Calculated properties

PtNiCuAl3 in P4mm by HSE12 → bulk elastic modulus 161 GPa
CsYSe2 in R-3m by PET-OMAD-S (machine-learned potential) → lowest optical-branch frequency at the BZ center (negative for an imaginary mode) 62.51 cm^-1, direction-averaged lattice contribution to the thermal conductivity at 300 K 2.574 W m⁻¹ K⁻¹, κph(300 K) perpendicular to the c axis 2.872 W m⁻¹ K⁻¹, phonon thermal conductivity along the c-axis at 300 K 1.977 W m⁻¹ K⁻¹, directionally averaged lattice thermal conductivity at 300 K without isotope scattering 2.587 W m⁻¹ K⁻¹
Zr2CoIr3In2 in C222, +1% biaxial strain in the (010) plane by PBEsol → average volume per atom 16.5 Å³/atom
Na2YBiSe4 in P2/m by r2SCAN (remark: doubtful) → average electron effective mass 0.33 m_e
SeO2 in Fdd2 by DD-r2SCANH → calculated Eg 4.30 eV
Y4Fe4B3C in I4mm by HSE06 → calculated Eg 0.00 eV
Ti2N2O in Fmmm by MACE-MPA-0 (machine-learned potential) → average volume per atom 14.5 Å³/atom
ZrTaAlC in P-3m1 by PBEsol (remark: without LO-TO splitting) → highest optical phonon frequency at Γ 653 cm^-1
HgMg3S3Se in R3m by PBEsol (remark: doubtful) → total (electronic + ionic) dielectric constant 9.4
CuAgGeS2Te in Cm, +1.5% equibiaxial strain in (010) by r2SCAN → longest Ge bond length in the first coordination shell 2.252 Å, strain perpendicular to the (010) plane -1.124 %
CsNaZnO2 in C2/c by r2SCAN → mean separation ⟨d⟩ between zinc and its 4 closest neighbors 2.016 Å
Pd5AgSi in P4/mmm by HSE06 → single-crystal elastic constant C33 209.3 GPa, single-crystal elastic constant C44 42.76 GPa, Poisson's ratio (Voigt–Reuss–Hill average) 0.362, longitudinal sound speed in the polycrystalline material 4.593 km s⁻¹, isotropic aggregate VS 2.134 km s⁻¹, Debye temperature from elastic wave velocities 287.4 K